{"compound": "barium lead titanium oxide BaPbTi₃O₈", "space_group": "No. 8", "method": "DFT-HSE06", "remark": "doubtful: the cell and its end members may not have kept one structure", "energy of mixing from Pb2Ti3O8 and Ba2Ti3O8 in the C2/m structure [meV/atom]": -13.35}